Simulation summary

HSE06 gives a vacancy of O next to interstitial H in α-Al2O3 (R-3c) (charge 0, spin 1/2, about C1 symmetry, nucleus: Al with 5 O at 1.85 to 2.07 Å, 2.72 Å from the atom with the most spin) (remark: this charge is never the stable one) a ²⁷Al nuclear quadrupole coupling constant (NQCC) of 4.52 MHz, an asymmetry parameter η of 0.40, an atomic spin population (Voronoi partitioning) of 0.149 electrons, a s-orbital spin population in the atom's PAW sphere of 0.034 electrons, a site-projected net spin of p character (PAW sphere) of 0.037 electrons and a d contribution to the site's PAW-sphere spin magnetisation of 0.014 electrons.
PBEsol on HSE06 geometries predicts that a vacant N site in w-AlN (charge -2, spin 1/2, about Cs symmetry, nucleus: Al with 3 N at 2.02 to 2.04 Å, with the most spin) has a ²⁷Al nuclear quadrupole coupling constant (NQCC) of 3.11 MHz and an atomic spin population (Voronoi partitioning) of 0.202 electrons.